According to DFT-HSE06, indium replacing hafnium (In(Hf)) in HfO2 (Pca21, no. 29) (μ_tot(q = +1) = 2 μB, μ_tot(q = 0) = 1 μB) (remark: the same atoms are lower as another defect; such energies were too low in their lab check) has a vertical emission energy for recombination of a conduction band electron with the defect in charge state +1 of 4.30 eV and a vertical optical transition energy for hole ionization at q = +1 of 1.78 eV.
At the HISS level, iridium replacing aluminum (Ir(Al)) in wurtzite AlN (μ_tot(q = -1) = 3 μB, μ_tot(q = -2) = 2 μB) (remark: such values missed their lab check) shows a vertical emission energy for recombination of a conduction band electron with the defect in charge state -1 of 0.78 eV, a vertical absorption energy for exciting an electron from the defect at charge -2 to the conduction band of 2.72 eV, a vertical PL energy, valence band hole captured by the defect at q = -2 of 3.90 eV and a vertical optical transition energy for hole ionization at q = -1 of 5.84 eV.
According to DFT-HSE06, antimony replacing yttrium (Sb(Y)) in cubic Y2O3 (6-fold O-coordinated Y site, mean distance 2.28 Å, total magnetic moment 0 μB for q = +2 and 1 μB for q = +1) (remark: one charge is never the lowest (negative U); the host also self-traps holes; such energies were too low in their lab check) has a vertical PL energy, valence band hole captured by the defect at q = +1 of 1.98 eV and a vertical optical transition energy for hole ionization at q = +2 of 4.92 eV.
At the DFT-HSE06 level, a carbon self-interstitial (C(i)) in β-SiC (μ_tot(q = +2) = 0 μB, μ_tot(q = +1) = 1 μB) (remark: such energies were too low in their lab check) shows a vertical emission energy for recombination of a conduction band electron with the defect in charge state +2 of 0.59 eV, a vertical absorption energy for exciting an electron from the defect at charge +1 to the conduction band of 1.72 eV, a vertical PL energy, valence band hole captured by the defect at q = +1 of 0.51 eV and a vertical optical transition energy for hole ionization at q = +2 of 1.64 eV.
According to DFT-r2SCAN, the antimony-silicon pair (Sb(Si)–Si(i)) in diamond cubic Si (μ_tot(q = +2) = 1 μB, μ_tot(q = +1) = 0 μB) (remark: it has rearranged away from the named sites; the pair isn't bound at some charges; such energies were too low in their lab check) has a vertical emission energy for recombination of a conduction band electron with the defect in charge state +2 of 0.58 eV and a vertical optical transition energy for hole ionization at q = +2 of 0.19 eV.
At the DD-r²SCAN level, the beryllium-vacancy pair (Be(Ga)–V(Ga)) in wurtzite GaN (P63mc, no. 186) (M_tot = 3 μ_B at q = -1, M_tot = 2 μ_B at q = -2, metastable state at q = -2) (remark: the spin is unsure; such values missed their lab check) shows a vertical emission energy for recombination of a conduction band electron with the defect in charge state -1 of 1.08 eV, a vertical absorption energy for exciting an electron from the defect at charge -2 to the conduction band of 2.22 eV, a vertical PL energy, valence band hole captured by the defect at q = -2 of 1.47 eV and a vertical optical transition energy for hole ionization at q = -1 of 2.61 eV.
According to HISS, a vacancy of In next to interstitial F in bixbyite In2O3 (Ia-3) (on the In site with 6 O neighbours at a mean 2.19 Å, net spin 2 μB at charge 0 and 1 μB at charge -1) (remark: the same atoms are lower as another defect; one charge is never the lowest (negative U); the host also self-traps holes; such values missed their lab check) has a vertical PL energy, valence band hole captured by the defect at q = -1 of 0.80 eV.
At the DD-r²SCAN level, the hafnium-oxygen pair (Hf(In)–O(i)) in InGaZnO4 (P2/m, no. 10) (with an ordered cation distribution, In sublattice site surrounded by 6 O at 2.19 Å on average, net spin moment 1 μB when the charge is +2 and 0 μB when it is +1) (remark: such values missed their lab check) shows a vertical emission energy for recombination of a conduction band electron with the defect in charge state +2 of 1.41 eV and a vertical optical transition energy for hole ionization at q = +2 of 2.67 eV.
At the DFT-r2SCAN level, C on O's site in HfZrO4 (Pc) (on the O site with 1 Hf + 2 Zr neighbours at a mean 2.11 Å, net spin 1 μB at charge +1 and 0 μB at charge 0, in a metastable form at charge +1) (remark: one charge is never the lowest (negative U); the host also self-traps holes; such energies were too low in their lab check) shows a vertical PL energy, valence band hole captured by the defect at q = 0 of 1.19 eV and a vertical optical transition energy for hole ionization at q = +1 of 3.24 eV.